crystal & case & theory & remark & lattice thermal conductivity at 300 K (with only the defect's mass change) [W/(m K)] \\
\hline
4H-silicon carbide & boron atom occupying a carbon lattice site, 4H structure, k site of the C sublattice, defect charge -1, 1e20 defects per cm³, phonon-carrier scattering excluded, isotropic average & r2SCAN + T-matrix and Boltzmann transport & this method missed its lab check on dopants that give free carriers; the change in the bonds probably reaches beyond the atoms calculated & 428 \\